Within DD-PBE0 on HSE06 geometries, the C_N–Zr_Al complex in AlN (charge -1, spin 1/2, about Cs symmetry, nucleus: N with 3 Al at 1.84 to 1.88 Å and 1 Zr at 2.09 Å, 2.09 Å from the atom with the most spin, mean of 2 alike) is found to have a ¹⁴N nuclear quadrupole coupling constant of -1.00 MHz and a Voronoi spin population of the atom of 0.045 electrons.